Computed values

r²SCAN gives an orthorhombic Ca<sub>2</sub>MgNi<sub>2</sub>(100) slab in Immm (t<sub>film</sub> = 12.4 Å) an avg. NN distance r<sub>NN</sub> of 2.603 Å, a film thickness (nucleus to nucleus) of 10.57 Å and a shortest interatomic distance d<sub>min</sub> of 2.288 Å.
r²SCAN predicts that a monoclinic Pt<sub>2</sub>NiCu<sub>3</sub>(100) slab in C2/m (t<sub>film</sub> = 11.7 Å) has an avg. NN distance r<sub>NN</sub> of 2.522 Å, a film thickness (nucleus to nucleus) of 10.30 Å and a shortest interatomic distance d<sub>min</sub> of 2.487 Å.
r²SCAN predicts that an orthorhombic FePt<sub>3</sub>Ni<sub>4</sub>(010) slab in Immm (t<sub>film</sub> = 5.6 Å) has an avg. NN distance r<sub>NN</sub> of 2.541 Å, a film thickness (nucleus to nucleus) of 3.892 Å and a shortest interatomic distance d<sub>min</sub> of 2.480 Å.
r²SCAN predicts that a trigonal Hg<sub>2</sub>ZnSe<sub>3</sub>(11-20) slab in P3m1 (t<sub>film</sub> = 8.4 Å) has an avg. NN distance r<sub>NN</sub> of 2.510 Å, a film thickness (nucleus to nucleus) of 7.057 Å and a shortest interatomic distance d<sub>min</sub> of 2.401 Å.
r²SCAN gives the (111) surface of Hf6In2S in Fm-3m (15.8 Å film) an avg. NN distance r<sub>NN</sub> of 2.631 Å, a film thickness (nucleus to nucleus) of 13.41 Å and a shortest interatomic distance d<sub>min</sub> of 2.432 Å.
HSE predicts that a rhombohedral RbLaSe<sub>2</sub>(11-20) slab in R-3m (t<sub>film</sub> = 4.4 Å) has an avg. NN distance r<sub>NN</sub> of 2.984 Å, a film thickness (nucleus to nucleus) of 2.483 Å and a shortest interatomic distance d<sub>min</sub> of 2.831 Å.
r²SCAN predicts that a hexagonal MgSc<sub>2</sub>B<sub>6</sub>(10-10) slab in P6/mmm (t<sub>film</sub> = 18.6 Å) has an avg. NN distance r<sub>NN</sub> of 1.993 Å, a film thickness (nucleus to nucleus) of 17.36 Å and a shortest interatomic distance d<sub>min</sub> of 1.598 Å.
r²SCAN gives a tetragonal Hf<sub>4</sub>VN<sub>4</sub>(110) slab in I4/m (t<sub>film</sub> = 19.5 Å) an avg. NN distance r<sub>NN</sub> of 2.138 Å, a film thickness (nucleus to nucleus) of 18.53 Å and a shortest interatomic distance d<sub>min</sub> of 2.058 Å.
r²SCAN gives a tetragonal Zr<sub>4</sub>Al(110) slab in I4/m (t<sub>film</sub> = 19.8 Å) an avg. NN distance r<sub>NN</sub> of 3.022 Å, a film thickness (nucleus to nucleus) of 18.64 Å and a shortest interatomic distance d<sub>min</sub> of 2.953 Å.
HSE gives a monoclinic Rb<sub>3</sub>BAs<sub>2</sub>(110) slab in C2/c (t<sub>film</sub> = 19.5 Å) an avg. NN distance r<sub>NN</sub> of 2.595 Å, a film thickness (nucleus to nucleus) of 17.94 Å and a shortest interatomic distance d<sub>min</sub> of 1.862 Å.
r²SCAN gives a rhombohedral Au<sub>2</sub>GeSb(11-20) slab in R-3m (t<sub>film</sub> = 5.9 Å) an avg. NN distance r<sub>NN</sub> of 2.662 Å, a film thickness (nucleus to nucleus) of 4.038 Å and a shortest interatomic distance d<sub>min</sub> of 2.605 Å.
r²SCAN gives a monoclinic SrPt<sub>2</sub>As<sub>2</sub>(010) slab in P2<sub>1</sub>/c (t<sub>film</sub> = 4.5 Å) an avg. NN distance r<sub>NN</sub> of 2.604 Å, a film thickness (nucleus to nucleus) of 2.734 Å and a shortest interatomic distance d<sub>min</sub> of 2.477 Å.
r²SCAN gives a tetragonal TiIrAl<sub>2</sub>(100) slab in I-4m2 (t<sub>film</sub> = 7.8 Å) an avg. NN distance r<sub>NN</sub> of 2.565 Å, a film thickness (nucleus to nucleus) of 6.021 Å and a shortest interatomic distance d<sub>min</sub> of 2.500 Å.
GGA-PBEsol gives a (111) film of Mn8N (about 8 Å thick, with Ni for the outermost Mn) an avg. NN distance r<sub>NN</sub> of 1.987 Å, a z<sub>max</sub> − z<sub>min</sub> of the atomic positions of 6.099 Å and a substituent–host nearest-neighbor distance in the film of 1.831 Å.
r²SCAN predicts that an orthorhombic Mg<sub>6</sub>Ga<sub>5</sub>Al(001) slab in Immm (t<sub>film</sub> = 19.2 Å) has an avg. NN distance r<sub>NN</sub> of 2.865 Å, a film thickness (nucleus to nucleus) of 17.41 Å and a shortest interatomic distance d<sub>min</sub> of 2.819 Å.
r²SCAN gives an orthorhombic V<sub>3</sub>Mo(010) slab in Cmcm (t<sub>film</sub> = 12.6 Å) an avg. NN distance r<sub>NN</sub> of 2.510 Å, a film thickness (nucleus to nucleus) of 10.57 Å and a shortest interatomic distance d<sub>min</sub> of 2.461 Å.
r²SCAN gives the (100) surface of Rh3NiB2 in C2/m (16.4 Å film) an avg. NN distance r<sub>NN</sub> of 2.088 Å, a film thickness (nucleus to nucleus) of 15.10 Å and a shortest interatomic distance d<sub>min</sub> of 2.007 Å.
r²SCAN gives the (010) surface of Y2CuAl3 in Cm (4.4 Å film) an avg. NN distance r<sub>NN</sub> of 2.659 Å, a film thickness (nucleus to nucleus) of 2.474 Å and a shortest interatomic distance d<sub>min</sub> of 2.433 Å.
HSE06+D3 gives a freestanding sheet of rhombohedral Nb<sub>2</sub>Mo<sub>2</sub>O<sub>11</sub> in R-3m (1-layer) an avg. NN distance r<sub>NN</sub> of 1.792 Å, a z<sub>max</sub> − z<sub>min</sub> of the atomic positions of 9.079 Å and a unit-cell parameter a of 5.635 Å.
r²SCAN predicts that a cubic ZrIrCuAl(110) slab in F-43m (t<sub>film</sub> = 4.4 Å) has an avg. NN distance r<sub>NN</sub> of 2.534 Å, a film thickness (nucleus to nucleus) of 2.617 Å and a shortest interatomic distance d<sub>min</sub> of 2.485 Å.
GGA-PBEsol predicts that a (110) surface slab of Pd<sub>8</sub>Cu (thickness ≈ 12 Å, indexed as {100} in the underlying cubic cell, Pt substituted for the outermost Pd) has an avg. NN distance r<sub>NN</sub> of 2.673 Å, a z<sub>max</sub> − z<sub>min</sub> of the atomic positions of 9.554 Å and a substituent–host nearest-neighbor distance in the film of 2.663 Å.
HSE predicts that a trigonal Tl<sub>2</sub>ZrF<sub>6</sub>(10-10) slab in P-3m1 (t<sub>film</sub> = 21.0 Å) has an avg. NN distance r<sub>NN</sub> of 2.185 Å, a film thickness (nucleus to nucleus) of 19.72 Å and a shortest interatomic distance d<sub>min</sub> of 1.975 Å.
r²SCAN gives a tetragonal CoAgAl<sub>2</sub>(100) slab in I-4m2 (t<sub>film</sub> = 11.0 Å) an avg. NN distance r<sub>NN</sub> of 2.457 Å, a film thickness (nucleus to nucleus) of 10.27 Å and a shortest interatomic distance d<sub>min</sub> of 2.289 Å.
r²SCAN predicts that a tetragonal Ti<sub>2</sub>Rh(001) slab in I4/mmm (t<sub>film</sub> = 14.5 Å) has an avg. NN distance r<sub>NN</sub> of 2.646 Å, a film thickness (nucleus to nucleus) of 12.84 Å and a shortest interatomic distance d<sub>min</sub> of 2.581 Å.